DFT results

- Hg2Zn3S4Se (space group Imm2): GGA-PBEsol transverse sound velocity vt of the polycrystalline aggregate 1.983 km/s, Debye temperature ΘD from the average sound velocity 236.5 K
- Ba2Sr4PbSnO2 (space group P-4m2): SevenNet-0+D3(BJ) (machine-learned potential) transverse sound velocity vt of the polycrystalline aggregate 1.923 km/s, Debye temperature ΘD from the average sound velocity 207.7 K